Calculated properties

Formula & Symmetry & System & Theory & Result \\
\hline
t-HfO$_{2}$ & - & +1.6% [100] uniaxial strain, lateral dimensions fixed & vdW-DF2 & energy relative to the unstrained cell 2.882 meV/atom; uniaxial stress, positive in tension 4.954 GPa \\
Si3Ge5 & Pmm2 & - & DFT-PBEsol & volume 21.6 Å³ per atom \\